{"formula": "BaNi2SnSb", "sg": "P4/nmm", "xc": "DFT-PBEsol", "density of states within about 0.4 eV of the Fermi level [states/eV per atom]": 0.691}
{"formula": "MnPt3Cu(001) slab", "sg": "Cmcm", "case": "3.9 Å thick film", "xc": "DFT (r2SCAN)", "remark": "not the ground state", "mean distance to the nearest neighbour [Å]": 2.580, "distance between the film's outermost nuclei [Å]": 2.410, "shortest distance between two atoms [Å]": 2.540}
{"formula": "Ra2ScPtO6", "sg": "Fm-3m", "case": "N substituting for O (N_{O}), substituted fraction x = 1/24", "xc": "OFR2", "remark": "doubtful: it includes the strain energy of another functional's geometry", "substitution energy [eV]": 3.82}
{"formula": "wurtzite cadmium oxide", "xc": "hybrid DFT (HSE06)", "energy of formation [eV per atom]": -1.03, "experimental value": "CdO (monteponite, Fm-3m): formation enthalpy = -258.2 kJ/mol"}